Compound  Space group  Method  Result
NaCeGa4S8  Fddd  r2SCAN  Vzz(Na) 0.27 ×10²¹ V/m²; EFG asymmetry (Na) 0.75; magnitude of CQ(Na) 0.678 MHz; max. NQR freq. (Na) 0.370 MHz
SrCr3(BO3)4  R32  r2SCAN+U  Vzz(Sr) -4.35 ×10²¹ V/m²; EFG asymmetry (Sr) 0.00; magnitude of CQ(Sr) 32.1 MHz; max. NQR freq. (Sr) 5.35 MHz; Vzz(Cr) 3.84 ×10²¹ V/m²; EFG asymmetry (Cr) 0.33
K2ThBr2Cl4  I4/mmm  r2SCAN+rVV10  Vzz(K) 0.28 ×10²¹ V/m²; EFG asymmetry (K) 0.00; magnitude of CQ(K) 0.406 MHz; max. NQR freq. (K) 0.203 MHz; Vzz(Th) 16.1 ×10²¹ V/m²; EFG asymmetry (Th) 0.00
Ti3AlN2 MAX phase  -  r2SCAN  Vzz(Al) -4.00 ×10²¹ V/m²; EFG asymmetry (Al) 0.00; magnitude of CQ(Al) 14.2 MHz; max. NQR freq. (Al) 4.25 MHz; Vzz(N) 0.18 ×10²¹ V/m²; EFG asymmetry (N) 0.00
RbGeIBr2  P21/m  r2SCAN+rVV10  Vzz(Br) 31.4 ×10²¹ V/m²; EFG asymmetry (Br) 0.09; magnitude of CQ(Br) 235 MHz; max. NQR freq. (Br) 117 MHz
Cs3CdNO3I4  Pnma  r2SCAN+rVV10  Vzz(Cd) 2.52 ×10²¹ V/m²; EFG asymmetry (Cd) 0.47; Vzz(N) -0.167 ×10²¹ V/m²; EFG asymmetry (N) 0.05; magnitude of CQ(N) 0.083 MHz; max. NQR freq. (N) 0.063 MHz
rubidium sodium titanium oxide Rb3NaTiO4  P21/c  r2SCAN  Vzz(Na) 0.63 ×10²¹ V/m²; EFG asymmetry (Na) 0.96; magnitude of CQ(Na) 1.58 MHz; max. NQR freq. (Na) 0.905 MHz; Vzz(Ti) 1.15 ×10²¹ V/m²; EFG asymmetry (Ti) 0.68
Ag5ZnGa2  Pbam  r2SCAN  Vzz(Zn) -1.86 ×10²¹ V/m²; EFG asymmetry (Zn) 0.30; magnitude of CQ(Zn) 5.48 MHz; max. NQR freq. (Zn) 1.62 MHz; Vzz(Ga) 0.83 ×10²¹ V/m²; EFG asymmetry (Ga) 0.42